crystal, space group, functional, result
Cs2VF6, Immm, r2SCAN+U, magnetisation 0.064 T
K4Ce3PaS8, R-3m, r2SCAN+rVV10, magnetisation 0.13 T; spin polarisation at Fermi level 95 %
FePd15Sn4, P4/mmm, DFT (r2SCAN), magnetisation 0.18 T; spin polarisation at Fermi level -19 %
Y5Mg4Pd, P4/mmm, DFT (r2SCAN), magnetisation 0.033 T; spin polarisation at Fermi level 7 %
YCo2As2, I4/mmm, DFT (r2SCAN), magnetisation 0.25 T; spin polarisation at Fermi level 1 %
Gd3Y13O24, P1, DFT (r2SCAN), magnetisation 0.14 T
Zr2V3Fe, R-3m, DFT (r2SCAN), magnetisation 0.13 T; spin polarisation at Fermi level -35 %
Zr4Cu2O, Fd-3m, DFT (r2SCAN), magnetisation 0.12 T; spin polarisation at Fermi level -14 %
K3Np(PO4)2, P2_1/m, r2SCAN+U, magnetisation 0.23 T
La2AgPdO6, P-1, DFT (r2SCAN), magnetisation 0.086 T
Zr4NbRu5, P4/mmm, DFT (r2SCAN), magnetisation 0.013 T; spin polarisation at Fermi level 18 %
Cs2BaUSe4, P2/m, r2SCAN+rVV10, magnetisation 0.080 T
Sc2CoSn2, I4_1/amd, DFT (r2SCAN), magnetisation 0.11 T; spin polarisation at Fermi level 91 %
La5Sn2Bi, I4/mcm, DFT (r2SCAN), magnetisation 0.16 T; spin polarisation at Fermi level 58 %
MoCrNi2, P4/mmm, DFT (r2SCAN), magnetisation 0.39 T; spin polarisation at Fermi level -44 %
Zr4MnFe3, P4/mmm, DFT (r2SCAN), magnetisation 0.42 T; spin polarisation at Fermi level -36 %
Fe4Sb3, C2/m, DFT (r2SCAN), magnetisation 0.97 T; spin polarisation at Fermi level -19 %
Cs3MoCl6, P-31c, r2SCAN+U+rVV10, magnetisation 0.088 T
Zr5Cd3, P4/mmm, DFT (r2SCAN), magnetisation 0.038 T; spin polarisation at Fermi level -2 %
(O2)ZrF5, Cmmm, r2SCAN+rVV10, magnetisation 0.10 T
Mn2P5O15, P2/c, r2SCAN+U, magnetisation 0.38 T; spin polarisation at Fermi level 100 %
Na2SrInF8, Pmmm, DFT (r2SCAN), magnetisation 0.072 T; spin polarisation at Fermi level -100 %
MnCoRuSb, F-43m, DFT (r2SCAN), magnetisation 1.02 T; spin polarisation at Fermi level 87 %
RbCoCrTe3, P21/m, r2SCAN+rVV10, magnetisation 0.030 T; spin polarisation at Fermi level 36 %
Co2Ni9Zn, P4/mmm, DFT (r2SCAN), magnetisation 0.89 T; spin polarisation at Fermi level -59 %
Rb3MnCl7, P4/mbm, r2SCAN+U+rVV10, magnetisation 0.11 T
Li4MnAlO6, C2, r2SCAN+U, magnetisation 0.24 T; spin polarisation at Fermi level 100 %
Co5Ga, C2/m, DFT (r2SCAN), magnetisation 1.49 T; spin polarisation at Fermi level -59 %
VNi3Ir, Cm, DFT (r2SCAN), magnetisation 0.31 T; spin polarisation at Fermi level -50 %
KPbCo2Cl8, R-3, r2SCAN+U+rVV10, magnetisation 0.25 T; spin polarisation at Fermi level 7 %
Ti3RuTe6, R-3, DFT (r2SCAN), magnetisation 0.091 T; spin polarisation at Fermi level 23 %
Ni6Cu3Al, P2_1/m, DFT (r2SCAN), magnetisation 0.21 T; spin polarisation at Fermi level -56 %